DFT results

With hybrid DFT (HSE06), we obtain for the complex formed by a beryllium-on-gallium substitution and a phosphorus-on-nitrogen substitution (BeGa–PN) in gallium mononitride (charge 0, spin 1/2, about Cs symmetry, nucleus: Ga with 4 N at 1.97 to 1.98 Å, 3.14 Å from the atom with the most spin) (remark: the isotropic part lacks core polarization) a ⁶⁹Ga isotropic hyperfine coupling of -15.6 MHz and an anisotropic part (A∥ − a_iso)/2 of the ⁶⁹Ga hyperfine interaction of 1.02 MHz.